At the DFT (PBEsol) level, the (112̄0) surface of TlBiSeTe [R3m] (6.6 Å film) shows a γ_surf of 0.48 J/m2.